At the PBEsol+D3 level, LaBiIn2O6 (Pmn21, No. 31) (remark: doubtful: it includes the strain energy of another functional's geometry) shows a mixing energy relative to BiInO3 and LaInO3 in the Pnma structure of -6.819 meV per atom.